crystal, symmetry, case, theory, remark, result
Ti2NbSn, "Fm-3m, no. 225", -, r²SCAN, -, density of states within about 0.2 eV of the Fermi energy 0.738 states/eV per atom; average Fermi velocity 3.436 10⁵ m/s; unscreened plasma energy averaged over polarisation directions 3.813 eV; ρ × λ (directional average) 12.01 10⁻¹⁶ Ω m²
Ca3Zn2Ga, "P4/mmm, no. 123", under biaxial strain of +1% in the (100) plane, HSE, -, density of states within about 0.2 eV of the Fermi energy 0.492 states/eV per atom; E(ε) − E(0) 0.972 meV atom⁻¹; mean in-plane stress σ∥ (positive = tensile) 0.523 GPa
Ba2Au, "R-3m, no. 166", -, GGA-PBEsol, -, density of states within about 0.2 eV of the Fermi energy 0.871 states/eV per atom; average Fermi velocity 4.011 10⁵ m/s; isotropic shear modulus μ (Hill approximation) 5.88 GPa; VRH-averaged elastic modulus E 15.21 GPa; C11 26.22 GPa; C12 11.26 GPa
CoNi2CuAl4, "Pmmm, no. 47", -, DFT-LDA, -, density of states within about 0.2 eV of the Fermi energy 0.470 states/eV per atom
TaNb2C2, "Immm, no. 71", keeping the ZrNb2C2 lattice, HSE, -, density of states within about 0.2 eV of the Fermi energy 0.367 states/eV per atom
Ga3B2P3Sb2, "R3m, no. 160", under biaxial strain of +0.5% in the (0001) plane, optB86b-vdW, -, density of states within about 0.2 eV of the Fermi energy 0.111 states/eV per atom
Mg5Si, "P-62m, no. 189", -, revTPSS, doubtful, density of states within about 0.2 eV of the Fermi energy 0.395 states/eV per atom
Nb2V3Ni, R-3m, -, HSE, -, density of states within about 0.2 eV of the Fermi energy 0.822 states/eV per atom
SrIrNiZn, "R3m, no. 160", -, BEEF-vdW, -, density of states within about 0.2 eV of the Fermi energy 0.604 states/eV per atom; average Fermi velocity 3.319 10⁵ m/s
PtCuAl2, "P-6m2, no. 187", -, SOGGA11, -, density of states within about 0.2 eV of the Fermi energy 0.344 states/eV per atom; unscreened plasma energy averaged over polarisation directions 6.290 eV; intraband plasma energy for polarisation parallel to the basal plane 5.561 eV; c-axis Drude plasma frequency 7.540 eV; ρ × λ (directional average) 11.17 10⁻¹⁶ Ω m²; resistivity–mean free path product in the basal plane 11.79 10⁻¹⁶ Ω m²
Fe5Ni, "P4/mmm, no. 123", -, r²SCAN, not the ground state, density of states within about 0.2 eV of the Fermi energy 0.681 states/eV per atom; spin polarization P close to the Fermi level -61.21 %; largest on-site spin moment 2.882 μ_B
TiTaCN, "R-3m, no. 166", -, N12, -, density of states within about 0.2 eV of the Fermi energy 0.352 states/eV per atom
CuHf2Sb3, P-4m2, -, DFT-LDA, -, density of states within about 0.2 eV of the Fermi energy 0.554 states/eV per atom
TaSi2, Cmcm, -, r²SCAN, -, density of states within about 0.2 eV of the Fermi energy 0.367 states/eV per atom
HfTi2C2, "R-3m, no. 166", -, rVV10, -, density of states within about 0.2 eV of the Fermi energy 0.589 states/eV per atom
B2 TiRu, Pm-3m, -, WC, -, density of states within about 0.2 eV of the Fermi energy 0.255 states/eV per atom; average Fermi velocity 7.182 10⁵ m/s